Simulation summary

[WC] Ca3CdO4 in Pmmm (remark: doubtful): hole effective mass mh* harmonically averaged over directions = 1.036 mₑ
[WC] PtMn2W in P4/mmm, -0.8% uniaxial strain along [110]: net magnetization = 0.49 μB/atom